DFT results

ZnCdSn2O6 (R3)
functional: r2SCAN
average electron effective mass: 0.20 m₀